DFT results

compound, space group, case, functional, result
Mg2HgZn3S6, P3m1, -, GGA-PBEsol, lowest optical phonon at the zone centre (negative if imaginary) 25.54 cm⁻¹
PbSnSSe, P21/m, -, PET-OMAD-S (machine-learned potential), shear modulus (Hill average) 24.24 GPa; Young's modulus (Hill average) 62.91 GPa; Poisson's ratio (Hill average) 0.297; longitudinal speed of sound in a polycrystal 3.472 km/s; transverse speed of sound in a polycrystal 1.864 km/s; elastic Debye temperature 209.2 K
NiPt2Au9, C2/m, +3% biaxial strain in the (001) plane, EAM (force field), volume 16.5 Å³/atom
CaO6Sc2Ti, R-3, -, SevenNet-0 (machine-learned potential), lowest optical phonon at the zone centre (negative if imaginary) 122.2 cm⁻¹